First-principles data

Crystal, Space group, System, Functional, Remark, Result
Ga2Ge2O7, P21/c, "Bi substitutional on Ge (BiGe), 1 in 8", HSE06, -, cell parameter a 5.072 angstrom; cell length b 9.851 angstrom; lattice parameter c 5.600 angstrom; mean distance between the dopant and its 4 nearest neighbours 2.075 angstrom; volume change per atom 2.532 %
Hf2ZrV2Se10, C2/m, "P substitutional on Se (P_Se) (next to 2 Hf and 1 V), 10% P", HSE06+D3(BJ), -, electronic density of states near the Fermi level (within about 0.4 eV) 0.205 states/eV per atom; spin polarization near E_F 24.09 %; total magnetization of the cell 1.895 μB; largest single-site spin moment (m_max) 1.778 μB
Pb2CdSeTe2(010) slab, Imm2, 9.3 Å film, r2SCAN+SOC, -, ionization energy 4.57 eV
HfNb2MoC4, C2/m, "(010) surface, 7.9 Å film", optPBE-vdW, -, electronic density of states near the Fermi level (within about 0.2 eV) 0.533 states/eV per atom
Ge2TeSe6, C2/m, -, LDA, doubtful: it includes the strain energy of another functional's geometry, heat of formation -0.09 eV/atom
Fe2PtNi, I4/mmm, -, N12, -, electronic density of states near the Fermi level (within about 0.4 eV) 0.828 states/eV per atom; spin polarization near E_F -30.79 %; largest single-site spin moment (m_max) 2.620 μB
Pd2Ni3PtSi4, Amm2, -, PET-OMat-S (machine-learned potential), -, heat of formation -0.50 eV/atom
Y3PtPd2Sn3, P-62m, "(10-10) surface, 19.3 Å film", PBEsol, -, electronic density of states near the Fermi level (within about 0.2 eV) 0.493 states/eV per atom